Al₃NP₂ (P-4m2, No. 115), ε_[001] = +1.5%, uniaxial by r2SCAN => min. optical phonon freq. at Γ (imag. as negative) 103.4 1/cm, lattice thermal conductivity (κ_xx + κ_yy + κ_zz)/3 at 300 K 33.37 W/m-K, lattice thermal conductivity perpendicular to the c axis at 300 K 38.22 W/m-K, lattice thermal conductivity in the c direction at 300 K 23.67 W/m-K, isotropic average of the lattice thermal conductivity tensor at 300 K in the absence of isotopic disorder 33.37 W/m-K
TaTiW2 (Fm-3m) by r2SCAN => C44 62.03 GPa, Poisson's ratio (Hill) 0.376, longitudinal sound speed in the polycrystalline material 4.527 km s⁻¹, S-wave velocity of the polycrystalline material 2.022 km s⁻¹, Debye characteristic temperature from elastic data 267.1 K
In₃Rh₂ (P-3m1, No. 164), at a pressure of 8 GPa by r2SCAN => min. optical phonon freq. at Γ (imag. as negative) 114.1 1/cm
TiSc₂N₃ (P-3m1, No. 164) by HISS => theoretical band gap E_g 0.00 eV